First-principles data

r2SCAN+rVV10 run on hydroxylated α-cristobalite SiO2(101) with 4.9 single silanols per nm², reaction O-VOCl2* + H2O → O-VOCl(OH)* + HCl (co-reactant's ligand exchange; following O-H* + VOCl3 → O-VOCl2* + HCl; the grafted V is bonded to one O of the surface), 1.63 nm² cell (remark: this method missed its lab check on barriers) finished: activation barrier (from the adsorbed state) = 0.68 eV, transition-state energy (relative to the separated reactants) = -0.03 eV, reverse barrier (from the adsorbed products) = 0.27 eV, overall barrier (largest rise from any state to a later one, desorption included) = 0.91 eV